DFT results

Compound & System & Functional & Remark & Core-level Ti 2p binding-energy shift (relative to the same atom without the defect) [eV] & Initial-state part of the Ti 2p shift (relative to the same atom without the defect) [eV] & Final-state (screening) part of the Ti 2p shift (relative to the same atom without the defect) [eV] \\
\hline
monoclinic HfO2(001) between Ti3AlC(001) electrodes & Ti atom (bonded to 1 C at 2.12 Å, 1 Cl at 2.43 Å, 4 Al at 2.64 to 3.09 Å and 1 Hf at 3.24 Å; bonded to the added Cl; in the electrode's outer plane) at Cl on O's site (2.2 Å into the monoclinic HfO2(001) from the electrode's outer plane) in a stack & PBEsol ΔSCF on r²SCAN geometries & atoms' shifts narrowly missed their lab check; one small model of the interface; the stack's own moments are left out & -0.40 & -0.42 & 0.02 \\